crystal	symmetry	system	functional	remark	surface energy γ [J/m^2]
rock-salt InSe	Fm-3m	(110) surface, 10.5 Å film	WC	doubtful: it includes the strain energy of another functional's geometry	0.36
(010)-oriented intermetallic TaWMo2 surface	Cmm2	11.4 Å thin film	DFT-LDA	doubtful: it includes the strain energy of another functional's geometry	3.40
Y2ScInN4	Cm	(010) surface, 8.4 Å film	DFT (PBE)	-	2.01
(0001)-oriented hexagonal CrSi2 surface	-	12.6 Å thin film	DFT (PBEsol)	doubtful	2.16
HfSe2 (hafnium selenide)	P2_1/c	(001) surface, 12.9 Å thin film	DFT (PBE)	doubtful: it includes the strain energy of another functional's geometry	0.59
(100)-oriented C3 Ge1 surface	Imm2	4.2 Å thin film	DFT (PBEsol)	-	1.11
(0001)-oriented χ-WCo3 surface	-	4.1 Å thin film	MACE-MPA-0 (machine-learned potential)	-	2.53
(010)-oriented As2 Ga3 P1 surface	Imm2	17.8 Å thin film	MACE-MPA-0 (machine-learned potential)	-	0.58